Formula & Space group & Theory & Remark & Elastic tensor component C11 [GPa] & Elastic tensor component C12 [GPa] & Elastic tensor component C44 [GPa] \\
\hline
Ag3InHfTe4 & P-43m & r2SCAN+rVV10 & elastically unstable & 42.1 & 26.4 & -7.9 \\